We ran r2SCAN meta-GGA on KGe3N3 (space group C2/m) and found that its atomic volume is 16.7 Å³/atom.
We ran r2SCAN meta-GGA on the (120) surface of GdTi4Fe5 (space group P4/m) and found that its surface energy per unit area is 1.76 J/m2.
When Co15P49 (space group R-3) is calculated with r2SCAN meta-GGA, the E_form is -0.45 eV atom⁻¹.
We ran r2SCAN+U on CrRe2O2F7 (space group C2/c) and found that its atomic volume is 12.9 Å³/atom.
We ran r2SCAN meta-GGA on Sc2S3 (space group Fddd) and found that its net spin moment is 0.00 μ_B/atom.
We ran r2SCAN meta-GGA on Ca2Fe2O7 (space group Fd-3m) and found that its largest local moment is 2.38 Bohr magnetons, its net magnetization is 0.58 T, its Fermi-level spin polarization magnitude is 26 % and its lowest energy among non-FM spin configurations, referenced to FM is 7 meV per magnetic atom.
When LaBiPdS5 (space group Pmmn) is calculated with r2SCAN+rVV10, the E_form is -0.91 eV atom⁻¹.
When CrTiN2 (space group R-3m) is calculated with r2SCAN meta-GGA, the shear modulus of elasticity is 193.3 GPa and the elastic modulus is 471 GPa.
We ran r2SCAN meta-GGA on Cr2PoTe2 (space group C2/c) and found that its atomic volume is 26.6 Å³/atom.
When Sc2Zn3Ge3 (space group P63mc) (no spin) is calculated with r2SCAN meta-GGA, the E_form is -0.47 eV atom⁻¹.
We ran r2SCAN+rVV10 on LaVS4 (space group P-1) and found that its ρ_calc is 4.11 g cm⁻³, its decomposition energy (negative if stable) is 70 meV atom⁻¹, its crystal binding energy relative to isolated atoms is 5.13 eV atom⁻¹ and its electronic density of states at the Fermi level N(EF) is 0.09 per eV per atom.
When ScRu2Si2 (space group I4/mmm) is calculated with r2SCAN meta-GGA, the excess of the DOS just below EF over the DOS just above EF is 17 % and the electronic density of states N(E) just above or just below EF, whichever is smaller is 0.40 per eV per atom.
When CaSmNiFeO6 (space group Pc) is calculated with HSE06 hybrid DFT (remark: 4f levels left out), the computed smallest direct gap is 1.62 eV.
When CoSnO4 (space group Cmcm) is calculated with r2SCAN+U+rVV10, the net spin moment is 0.00 μ_B/atom.
We ran PBEsol+DMFT at 600 K with a fixed double counting on Ti2Fe2RhSn (space group P-3m1) (double counting: fixed, bands: pbesol, kelvin: 600) and found that its proportion of states on the magnetic ions at the poorer edge of the DMFT band gap, defined as 0 if the gap is absent or set by a broad band is 0.00 %.
We ran r2SCAN+D4 on LiCdBi (space group P63mc) and found that its ρ_calc is 6.98 g cm⁻³, its decomposition energy (negative if stable) is 39 meV atom⁻¹ and its electronic density of states at the Fermi level N(EF) is 0.00 per eV per atom.
When Ba2ZnSb2 (space group Ibam) is calculated with r2SCANh, the computed smallest direct gap is 1.17 eV, the ρ_calc is 5.37 g cm⁻³ and the decomposition energy (negative if stable) is -66 meV atom⁻¹.
When PtSc2S4 (space group P-1) is calculated with r2SCAN+rVV10, the computed bandgap is 0.70 eV.
When La7Mo7O30 (space group R-3) is calculated with r2SCAN+U, the bulk modulus K is 115 GPa.
When WSi2O7 (space group Pa-3) is calculated with r2SCAN+rVV10, the net spin moment is 0.00 μ_B/atom.
When MgW2N4 (space group R-3m) is calculated with r2SCAN meta-GGA, the ρ_calc is 11.06 g cm⁻³, the decomposition energy (negative if stable) is 42 meV atom⁻¹ and the crystal binding energy relative to isolated atoms is 6.03 eV atom⁻¹.
We ran r2SCAN+U on MnFeO(PO4) (space group C2/c) (remark: not an altermagnet) and found that its spin polarisation of the current along its most favourable direction is 0.00 %, its largest altermagnetic band splitting is 0.00 eV and its average AM spin splitting is 0.000 eV.
When TcRu3 (space group Pmmn) is calculated with r2SCAN meta-GGA, the atomic volume is 13.6 Å³/atom.
When Ti5O8 (space group P1) is calculated with r2SCAN+U, the E_form is -3.11 eV atom⁻¹.